DFT results

At the rev-vdW-DF2 level, the Si-terminated hexagonal MoSi2(10-11) surface with one Si atom 4.5 Å below it replaced by Rh (remark: this method missed its lab check on pure metals) shows a formation energy of substitutional Rh on the Si site (referenced to the elemental solids) of 1.39 eV.
According to RPBE on rescaled rev-vdW-DF2 geometries, a single cobalt atom in place of N in the top plane of the TiN (100) surface (optimized geometry has Co off its nominal site) (remark: the same calculation in rev-vdW-DF2 missed its lab check on pure metals; a lower state may have been missed) has a substitution energy (Co taken from ferromagnetic solid Co, N returned to gaseous NH3 minus 3/2 H2) of 2.65 eV.
At the RPBE on rescaled rev-vdW-DF2 geometries level, Nb in place of one Mo atom in the top plane of the stepped Mo(321) surface (remark: the same calculation in rev-vdW-DF2 missed its lab check on pure metals) shows a formation energy of substitutional Nb on the Mo site (referenced to the elemental solids) of -0.41 eV and an E_seg (vs. equivalent site 4.0 Å deep, negative when this site is preferred) of -0.04 eV.
According to PBEsol on r²SCAN geometries, phosphorus in place of an ruthenium atom in amorphous Ru80P20 (sample mean, one value per site) (remark: not checked against measurements; a learned potential made the glass) has an E_f of the substitutional defect relative to bulk P and bulk Ru of -0.97 eV.
According to r²SCAN+rVV10 on rescaled rev-vdW-DF2 geometries, Ir in place of one Si atom in the top plane of the Ni/Si-terminated NiSi(010) surface (axes b < a < c) (remark: the same calculation in rev-vdW-DF2 missed its lab check on pure metals; a host atom moved far off its site) has a formation energy of substitutional Ir on the Si site (referenced to the elemental solids) of 1.39 eV and an E_seg (vs. equivalent site 5.0 Å deep, negative when this site is preferred) of -1.07 eV.
At the r²SCAN+rVV10 on rescaled rev-vdW-DF2 geometries level, one hydrogen atom incorporated in MnP-type RhSi at the silicon lattice site 2.6 Å below the (011) surface terminated by silicon (lattice parameters b < a < c) (remark: the same calculation in rev-vdW-DF2 missed its lab check on pure metals) shows a substitution energy of H for Si, H from gaseous ½ H2, Si returned to solid Si of 2.64 eV and an E_seg (vs. equivalent site 4.2 Å deep, negative when this site is preferred) of 0.02 eV.
According to r²SCAN+rVV10 on rescaled rev-vdW-DF2 geometries, H in place of one Rh atom 4.5 Å below the stepped Rh(211) surface (H sits at the side of the vacancy, whose formation is included) (remark: the same calculation in rev-vdW-DF2 missed its lab check on pure metals; the slab may have a lower magnetic state) has a substitution energy of H for Rh, H from gaseous ½ H2, Rh returned to solid Rh of 1.78 eV.
At the r2SCAN meta-GGA level, platinum in place of an titanium atom in amorphous Ti42Si8N50 (sample mean, one value per site) (remark: not checked against measurements; a learned potential made the glass) shows an E_f of the substitutional defect relative to bulk Pt and bulk Ti of 2.82 eV.